A (11-20) slab of Ca2SF2 (approximately 10 Å thick, indexed in the ordered unit cell, with Sr on the outermost Ca sites) was studied in GGA-PBEsol, where its electron affinity equals 1.23 eV.

Within GGA-PBEsol, the (0001) surface of Mg3V2O8 in R-3m (13.7 Å film) is found to have an electron affinity of 5.63 eV.

The (100) facet of PbSnO3 (lead metastannate) in C2/m (slab thickness = 12.5 Å) was studied in GGA-PBEsol, where its electron affinity equals 4.40 eV.

Within HISS, the (100) facet of Na2PdSe2 in Cmc21 (slab thickness = 7.4 Å) is found to have an electron affinity of 2.99 eV.

Within HSE03, a two-dimensional structure of Zr2Se3Te in Cm (layer count 1) (remark: doubtful: this k-mesh is coarse for a metal) is found to have an electron affinity of 5.03 eV.

Within GGA-PBEsol, the (010) facet of K2AgVS4 in Fddd (slab thickness = 12.8 Å) is found to have an electron affinity of 3.90 eV.

Within HSE, the (110) facet of Rb2RhCo2S4 in Fmmm (slab thickness = 4.9 Å) is found to have an electron affinity of 2.07 eV.

Within DFT-LDA, the (100) facet of RbAuSe in Cmcm (slab thickness = 6.8 Å) is found to have an electron affinity of 2.91 eV.

The (010) facet of Ti3Se4 in C2/m (slab thickness = 5.2 Å) was studied in HSE (remark: doubtful), where its electron affinity equals 4.54 eV.

Within optB88-vdW, a two-dimensional structure of Bi2Sb2S3Te3 is found to have an electron affinity of 4.73 eV.

Within HSE, the (100) facet of InAlS2 in I4/mcm (slab thickness = 11.7 Å) is found to have an electron affinity of 5.05 eV.

Within HSE, a neutral Y vacancy in a sheet of YInI6 (32-atom cell) is found to have an electron affinity of 5.41 eV.

Within TM, the (10-10) surface of Rb2LiRhBr6 in P-3m1 (12.6 Å film) is found to have an electron affinity of 3.51 eV.

Within HSE, the (010) surface of Ca2CrNbO6 in P21/c (5.5 Å film) (remark: not the ground state) is found to have an electron affinity of 2.08 eV.

The (100) facet of Na5InO4 in Pmmn (slab thickness = 11.0 Å) was studied in r2SCAN+rVV10, where its electron affinity equals 2.29 eV.

The (11-20) facet of Ga3AlP2Sb2 in R3m (slab thickness = 8.2 Å) was studied in r²SCAN, where its electron affinity equals 3.97 eV.

A neutral vacancy on the selenium sublattice (VSe) (site 2 of 3) in a sheet of In2Ga2Se3Te (32-site supercell) was studied in GGA-PBEsol (remark: doubtful), where its electron affinity equals 4.48 eV.

Within GGA-PBEsol, the (110) facet of Ge3C2 in Imm2 (slab thickness = 8.1 Å) is found to have an electron affinity of 4.56 eV.

Within r²SCAN, the (0001) facet of ErH3O3 in P63/m (slab thickness = 3.5 Å) (remark: not the ground state) is found to have an electron affinity of 1.89 eV.

Within GGA-PBEsol, the (010) facet of CsInBr3 in P-1 (slab thickness = 7.5 Å) is found to have an electron affinity of 2.88 eV.

Within r²SCAN, yttrium on the scandium site (YSc) in a sheet of ScI3 (scandium iodide) (sublattice concentration 1/8) is found to have an electron affinity of 4.05 eV.

Within GGA-PBEsol, the (10-10) facet of In2Ga4As3Sb3 in P31m (slab thickness = 19.1 Å) is found to have an electron affinity of 4.25 eV.

Within HSE, a (100) slab of RbIn4I5 (around 11 Å thick, {310} surface in the parent cubic setting, substitutional Au on the outermost In sites) is found to have an electron affinity of 3.02 eV.

A (11-20) slab of SrIn2SnO6 (approximately 11 Å thick, indexed in the ordered unit cell, with S on the outermost O sites) was studied in HSE, where its electron affinity equals 4.45 eV.

Within r²SCAN, lead on the thallium site (PbTl) in a sheet of CaTlI3 (sublattice concentration 1/6) is found to have an electron affinity of 2.87 eV.

The (001) surface of KFeCl4 in P21/c (9.7 Å film) was studied in r²SCAN, where its electron affinity equals 5.59 eV.

A sheet of W2S3Te in Cm (1 layer) was studied in HISS (remark: doubtful), where its electron affinity equals 4.25 eV.

A two-dimensional structure of ScBiTe3 was studied in HSE (remark: doubtful), where its electron affinity equals 4.60 eV.

The (001) surface of BaAg2GeS4 in I222 (4.0 Å film) was studied in HSE12, where its electron affinity equals 2.96 eV.

The (100) facet of K2MgH3F in Immm (slab thickness = 9.9 Å) was studied in r²SCAN, where its electron affinity equals 0.54 eV.

Within HSE, the (010) surface of FrPbBi in Imm2 (14.3 Å film) is found to have an electron affinity of 2.52 eV.

The (101) surface of Rb4SSe in P4/mmm (13.5 Å film) was studied in MS0, where its electron affinity equals 0.81 eV.